DFT results

## tetragonal ordered Hf$_{0.25}$Zr$_{0.25}$Ti$_{0.5}$O$_2$ (space group I$\bar{4}$m2, tetragonal), neutral Zr-on-Ti antisite defect ($\mathrm{Zr_{Ti}}$) (site 2 of 2), 36-atom cell, chemical potentials of the pure elements
DFT (PBEsol) results
remark: doubtful: it includes the strain energy of another functional's geometry
formation energy: 0.2 eV

## Si2CGe (space group R3m), neutral Si-on-Ge antisite, 28-atom cell, from the pure elements
PBE+D3 results
formation energy: -0.4 eV

## C15 TiCo$_2$, neutral Co monovacancy ($\mathrm{V_{Co}}$), 24-atom supercell, Ti-rich conditions
PET-OMat-S (machine-learned potential) results
formation energy: 1.3 eV

## MgCuP (space group Pnma), neutral Mg vacancy, 24-atom cell, from the pure elements
r2SCAN meta-GGA results
formation energy: 1.7 eV

## trigonal Cd$_5$HgS$_2$Se$_4$ (space group P3m1, trigonal), neutral S monovacancy ($\mathrm{V_{S}}$) (next to 1 Cd and 3 Hg), 36-atom cell, chemical potentials of the pure elements
optB88-vdW results
remark: doubtful: it includes the strain energy of another functional's geometry
formation energy: 1.4 eV

## tetragonal ordered AlP$_{0.75}$As$_{0.25}$ (space group I$\bar{4}$2m, tetragonal), neutral O interstitial defect ($\mathrm{O_{i}}$), biaxially strained by -0.5% in the (001) plane, supercell of 40 atoms, pure-element chemical potentials
r2SCAN+rVV10 results
remark: doubtful: it includes the strain energy of another functional's geometry
formation energy: -2.1 eV

## Mg4AlNbO8 (space group I-4), neutral H interstitial, 28-atom cell, from the pure elements
PET-OMat-S (machine-learned potential) results
formation energy: 0.5 eV

## triclinic Mg$_5$Zn$_2$O$_7$ (space group P$\bar{1}$, triclinic), neutral H interstitial defect ($\mathrm{H_{i}}$), 28-atom cell, chemical potentials of the pure elements
SCAN results
remark: doubtful: it includes the strain energy of another functional's geometry
formation energy: 3.2 eV

## B2 AuZn (space group Pm$\bar{3}$m, cubic), neutral Zn monovacancy ($\mathrm{V_{Zn}}$), 32-atom supercell, Zn-rich conditions
DFT (PBEsol) results
formation energy: 0.7 eV

## orthorhombic HfTe$_5$ (hafnium pentatelluride) (space group Cmcm, orthorhombic), neutral Hf monovacancy ($\mathrm{V_{Hf}}$), 36-atom supercell, Te-rich conditions
SevenNet-0+D3(BJ) (machine-learned potential) results
formation energy: 0.8 eV

## ScGa3O6 (space group R3), neutral Ga vacancy (site 3 of 3), 40-atom cell, from the pure elements
PET-OMat-S (machine-learned potential) results
formation energy: 9.0 eV

## rhombohedral silver bismuth selenide, neutral Bi monovacancy ($\mathrm{V_{Bi}}$), 28-atom cell, chemical potentials of the pure elements
DFT-LDA results
remark: doubtful: it includes the strain energy of another functional's geometry
formation energy: 1.4 eV

## monoclinic CaCdSi$_2$O$_6$ (space group C2/c, monoclinic), neutral O monovacancy ($\mathrm{V_{O}}$) (site 1 of 3), 40-atom cell, chemical potentials of the pure elements
SevenNet-0+D3(BJ) (machine-learned potential) results
formation energy: 6.3 eV

## hexagonal ordered Ge$_{0.75}$Si$_{0.25}$ (space group P$\bar{6}$m2, hexagonal), neutral Ge monovacancy ($\mathrm{V_{Ge}}$) (site 2 of 3), 32-atom supercell, Ge-rich conditions
r2SCAN meta-GGA results
formation energy: 2.5 eV

## trigonal ordered Sn$_{0.0625}$Ge$_{0.9375}$ (space group P3m1, trigonal), neutral Ge monovacancy ($\mathrm{V_{Ge}}$) (site 4 of 15), 48-atom supercell, Sn-rich conditions
DFT (PBEsol) results
formation energy: 2.2 eV

## cubic MnS (manganese(II) sulfide) (space group Fm$\bar{3}$m, cubic), neutral Mn monovacancy ($\mathrm{V_{Mn}}$), 32-atom supercell, S-rich conditions
DFT-LDA results
formation energy: -1.7 eV